{"compound": "diamond (C)", "system": "Ir_C center, net charge +1 e", "method": "DFT (r2SCAN)", "distance of the iridium atom from its nominal lattice position [Å]": 0.00}
{"compound": "3C-SiC", "system": "Ir_C center, net charge +1 e", "method": "DFT (r2SCAN)", "distance of the iridium atom from its nominal lattice position [Å]": 0.00}